Compound; Functional; Remark; Result
tetragonal YSi2(001) on top of NbIr3(100); r2SCAN+rVV10; -; "work of separation 6.48 J/m²; shortest distance across 2.35 Å; contact potential -0.55 eV"
HgCdTe2(001) [zincblende (100)] on top of tetragonal BaTiO3(100); r2SCAN+rVV10; -; "work of separation 0.39 J/m²; shortest distance across 2.69 Å; interface dipole -0.07 eV"
RuAl(111) on top of Bi2Se3(0001); r2SCAN+rVV10; this method failed a lab check: work of separation; work of separation 2.18 J/m²
YMg(100) on top of ScF3(100); r2SCAN+rVV10; this method failed a lab check: work of separation; work of separation 0.90 J/m²
Fm-3m TiN(100) on Fm-3m TiC(100); r2SCAN+rVV10; -; "work of separation 4.15 J/m²; shortest distance across 2.09 Å; contact potential -1.60 eV"
Ag(111) coating on N-terminated TaN(0001) (tungsten carbide type); r2SCAN+rVV10; -; "work of separation 1.83 J/m²; work of adhesion (at most twice the metal's surface energy) 1.83 J/m²; contact angle 61 degrees; spacing 2.02 Å"
AlN(11-20) on top of Sr2Sn(100); r2SCAN+rVV10; -; "work of separation 0.92 J/m²; shortest distance across 2.53 Å; interface dipole 1.18 eV"
F-43m GaAs(100) on Fm-3m NiO(100); r2SCAN+rVV10; -; "work of separation 1.12 J/m²; shortest distance across 1.95 Å; interface dipole 0.79 eV"